Simulation summary

formula & case & method & Bader charge of the reacting Ru atom at the transition state [e] & Bader charge of the reacting C atom at the transition state [e] & Bader charge of the reacting H atom at the transition state [e] \\
\hline
bare Ru(0001) & reaction Ru(EtCp)2 → C14H17Ru* + H* (by C-H scission; Ru(EtCp)2 = bis(ethylcyclopentadienyl)ruthenium) at a full inhibitor layer of 1,2-ethanedithiol (bound by ethanedithiol → C2H5S2* + ½ H2; 3.2 per nm²), less one molecule per cell,, 1.57 nm² cell & r²SCAN+rVV10 & 0.08 & -0.23 & 0.00 \\